{"formula": "Hf-for-W substitution in a freestanding 2H-phase WS2 monolayer", "xc": "r2SCAN+rVV10", "preferred charge state when the Fermi level lies at the middle of the band gap [e]": -1}
{"formula": "Nb-for-Mo substitution in a freestanding 2H-phase MoSe2 monolayer", "xc": "dielectric-dependent range-separated hybrid r2SCAN", "remark": "a charge is only barely stable", "preferred charge state when the Fermi level lies at the middle of the band gap [e]": -1, "highest stable charge state [e]": 1, "lower end of the range of stable charges [e]": -1}
{"formula": "Na adatom on a freestanding 2H-WSe2 monolayer", "xc": "rev-vdW-DF2", "preferred charge state when the Fermi level lies at the middle of the band gap [e]": 1}
{"formula": "in-plane S divacancy in free-standing monolayer 2H-MoS2", "xc": "dielectric-dependent range-separated hybrid r2SCAN", "preferred charge state when the Fermi level lies at the middle of the band gap [e]": 0.00, "highest stable charge state [e]": 1, "lower end of the range of stable charges [e]": -1}
{"formula": "substitutional Cl on the S site of freestanding single-layer Janus WSSe (2H phase)", "xc": "HSE06", "preferred charge state when the Fermi level lies at the middle of the band gap [e]": 1, "highest stable charge state [e]": 1, "lower end of the range of stable charges [e]": 0.00}
{"formula": "nickel ad-atom on a free-standing single sheet of hexagonal BN", "xc": "dielectric-dependent range-separated hybrid r2SCAN", "preferred charge state when the Fermi level lies at the middle of the band gap [e]": 0.00, "highest stable charge state [e]": 1, "lower end of the range of stable charges [e]": -1}
{"formula": "Zr atom adsorbed on the surface of a freestanding 1T-ZrSe2 monolayer", "xc": "HSE06", "remark": "a further charge may be stable", "preferred charge state when the Fermi level lies at the middle of the band gap [e]": 1, "highest stable charge state [e]": 2, "lower end of the range of stable charges [e]": -1}
{"formula": "an adatom of Y on free-standing monolayer 1T-SnS2", "xc": "rev-vdW-DF2", "remark": "a further charge may be stable", "preferred charge state when the Fermi level lies at the middle of the band gap [e]": 1}
{"formula": "substitutional C at the Cl site in a freestanding β-ZrNCl monolayer", "xc": "r2SCAN+rVV10", "remark": "a further charge may be stable", "preferred charge state when the Fermi level lies at the middle of the band gap [e]": 1}
{"formula": "Fe-for-Mo substitution in a freestanding 2H-phase MoTe2 monolayer", "xc": "rev-vdW-DF2", "preferred charge state when the Fermi level lies at the middle of the band gap [e]": 0.00}
{"formula": "O on Sn's site in free-standing monolayer SnO", "xc": "rev-vdW-DF2", "preferred charge state when the Fermi level lies at the middle of the band gap [e]": -1}
{"formula": "Sb_Ga point defect in suspended monolayer GaSe", "xc": "HSE06", "preferred charge state when the Fermi level lies at the middle of the band gap [e]": 0.00, "highest stable charge state [e]": 2, "lower end of the range of stable charges [e]": -1}